First-principles data

PBEsol gives the titanium molybdenum vanadium nitride Ti2MoVN4 (P3m1, trigonal) an energy of formation of -1.27 eV/atom.
r²SCAN+D3(BJ) predicts that InCu2SiS4 (I-42m, tetragonal) has an energy of formation of -0.56 eV/atom.
MACE-MPA-0 (machine-learned potential) predicts that NaGaSnO4 (I-4) has an energy of formation of -1.82 eV/atom.
MACE-MPA-0 (machine-learned potential) gives the cadmium magnesium zinc selenide Cd2Mg3ZnSe6 (P1, triclinic) an energy of formation of -0.96 eV/atom.
rMS-RPBEl gives the Mg-Pt-In compound MgPtIn (I4mm, tetragonal) an energy of formation of -0.54 eV/atom.
LDA gives Mg3Zn2S4Te (P1, triclinic) an energy of formation of -1.08 eV/atom.
HSE06 gives the Ta-Fe-Ir-Zn compound TaFeIrZn (F-43m, cubic) (remark: doubtful: it includes the strain energy of another functional's geometry) an energy of formation of -0.26 eV/atom.
r²SCAN+D3(BJ) predicts that LaLiOSe (P4/nmm, tetragonal) has an energy of formation of -2.73 eV/atom.
WC gives Hg3ZnS2Te2 (Amm2, orthorhombic) an energy of formation of -0.23 eV/atom.
PET-OMAD-S (machine-learned potential) gives the niobium vanadium indium carbide NbVInC (P-3m1, trigonal) an energy of formation of -0.46 eV/atom.
LDA gives the strontium gold silicide SrAuSi (Pmma, orthorhombic) (remark: doubtful: it includes the strain energy of another functional's geometry) an energy of formation of -0.61 eV/atom.
PET-OMat-S (machine-learned potential) gives Ti4RhPd (P4/mmm) an energy of formation of -0.53 eV/atom.